An In atom (bonded to 6 O; 2.72 Å from the defect) at interstitial H (charge +1; as a hydroxyl; nearest metals Ga at 2.4 Å, In at 2.7 Å, Ga at 3.3 Å, Zn at 3.5 Å and Ga at 3.7 Å) in amorphous InGaZnO4 of low density (4.75 g/cm³) was studied in HSE06 on r2SCAN geometries (remark: such values missed their lab check, which had only other elements; a learned potential made the glass), where its nuclear quadrupole interaction constant C_Q(¹¹⁵In) equals -248 MHz.